DFT results

gas-phase dissociative electron attachment e⁻ + BH3(PMe3) → BH2(PMe3) + H⁻ by CCSD(T)//ωB97X-D3(BJ) (remark: not checked against measurements) => thermochemical threshold at 0 K 3.20 eV
HF2⁻-mediated Si–N bond breaking in the Si(NH2)3-NHSiH3 cluster model of silicon nitride in water, 3 additional explicit water molecules, 1 M etchant, associative mechanism by PBE0-D3(BJ)/SMD//B3LYP-D4 (remark: this method missed its lab check) => ΔG of the reactant complex vs. separated reactants (25 °C) 12.8 kJ/mol, Gibbs free energy of the first transition state (Si-F bond formation) relative to the separated reactants at 25 °C 33.9 kJ/mol, Gibbs energy change from the separated reactants to the first intermediate (adduct) at 25 °C -21.7 kJ/mol, second-intermediate free energy referenced to the free reactants (adduct, 25 °C) 32.4 kJ/mol, ΔG‡ for H transfer via TS3 measured from the separated reactants at 25 °C 35.8 kJ/mol, Gibbs free energy change for forming the third intermediate (adduct) from the isolated reactants at 25 °C 10.4 kJ/mol